## Zn$_{2}$CuNi(001) (P4/mmm, no. 123), non-spin-polarized
r2SCAN results
surface energy: 1.43 J/m²

## Mo$_{3}$Cs$_{8}$AsO$_{16}$ (P-1, no. 2), non-spin-polarized
r²SCAN+U results
formation energy: -2.08 eV per atom